Computed values

According to LAK, Mg$_4$HfZrPb$_2$ (P4/mmm, no. 123) (remark: doubtful: it includes the strain energy of another functional's geometry) has an excess enthalpy over a mechanical mixture of P4/mmm Mg$_2$HfPb and P4/mmm Mg$_2$ZrPb of -0.394 meV atom⁻¹.